DFT results

According to r2SCAN+rVV10, the (10-1) surface of triclinic C12H12Br2N2Zn (P-1) (outermost layer Br (out of H2Br2), subsurface H (out of CH), H, ZnBr (out of ZnCBr), C (out of C2H), half a layer of C2H2, N, CH (out of C2H), N, C (out of ZnCBr), C (out of CH), CH3, CH, C, C2H, CH2, C, H2Br (out of H2Br2) and C, from the bulk band edges) has an electron affinity (EA) of 4.52 eV. At the r2SCAN+rVV10 level, the (20-1) surface of monoclinic Y2SnTe4 (yttrium tin telluride) (C2/m) (outermost layer Te, subsurface Y, from the bulk band edges) shows an ionization energy of 4.80 eV.